DFT results

DFT-r2SCAN predicts that TlInO3 [R-3] has an occupation n_6s per Tl atom of 0.8, an occupied Tl 6s band centre relative to the VBM of -4.94 eV, an occupation n_6p per Tl atom of 0.7, an occupied Tl 6p band centre relative to the VBM of -2.56 eV, an occupation n_5s per In atom of 0.5 and an occupied In 5s band centre relative to the VBM of -4.24 eV.
DFT-r2SCAN predicts that Pt3Ho5 [No. 193] has a Fermi-level DOS projected onto Ho 5d orbitals (per eV per Ho atom) of 0.98 and a Fermi-level DOS projected onto Pt 5d orbitals (per eV per Pt atom) of 0.14.
DFT-r2SCAN predicts that TiPdBa2O6 [No. 225] has an occupation n_2p per O atom of 5.1 and an occupied O 2p band centre relative to the VBM of -2.20 eV.
DFT-r2SCAN predicts that Ga2PdMg [No. 63] has a reflectivity (450 nm) of 57 %, a reflectivity (550 nm) of 56 %, a reflectivity (633 nm) of 67 % and a reflectivity (650 nm) of 69 %.
DFT-r2SCAN predicts that Y4La3S8 [No. 12] has an occupation n_5d per La atom of 2.1, an occupation n_4f per La atom of 0.2, an occupied La 4f band center relative to the Fermi level of -2.92 eV, an occupation n_4d per Y atom of 1.9, an occupation n_3p per S atom of 4.6 and an occupied S 3p band center relative to the Fermi level of -4.73 eV.
DFT-r2SCAN predicts that Ga2SrP2 [No. 166] has an occupation n_4s per Ga atom of 1.1, an occupied Ga 4s band centre relative to the VBM of -7.68 eV, an occupation n_4p per Ga atom of 1.9, an occupation n_3p per P atom of 4.1 and an occupied P 3p band centre relative to the VBM of -3.68 eV.
DFT-r2SCAN gives Ag2PtPd [No. 194] a Fermi-level DOS projected onto Pd 4d orbitals (per eV per Pd atom) of 0.70, a Fermi-level DOS projected onto Pt 5d orbitals (per eV per Pt atom) of 0.54 and a Fermi-level DOS projected onto Ag 4d orbitals (per eV per Ag atom) of 0.036.
r2SCAN+U+rVV10 predicts that CuRb4Sb2Cl12 [No. 12] has a magnetization M of 0.00 μB per atom.